{"compound": "barium aluminum hafnium oxide BaAl2HfO6", "space_group": "I-42m, #121", "method": "SevenNet-0 (machine-learned potential)", "mean atomic volume [A^3/atom]": 11.0}
{"compound": "chalcopyrite BeSiN2", "system": "+1.6% [001] uniaxial strain", "method": "DFT-PBE", "CBM effective mass [m₀]": 0.38}